r2SCAN+rVV10 predicts that the reaction HfCp(NMe2)3 → C11H22HfN3* + H* (by C-H scission; HfCp(NMe2)3 = (cyclopentadienyl)tris(dimethylamido)hafnium) at a full inhibitor layer of 2,2,6,6-tetramethyl-3,5-heptanedione (enol) (bound by Hthd → C11H19O2* + ½ H2; 1.9 per nm²), less one molecule per cell, on pristine Ru(0001) (supercell area of 1.57 nm²) (remark: the inhibitors move aside, over an unknown barrier) has a TS bond length of the reacting C–H pair of 1.50 Å, a TS bond length of the reacting H–Ru pair of 1.67 Å and a TS bond length of the reacting C–Ru pair of 2.06 Å.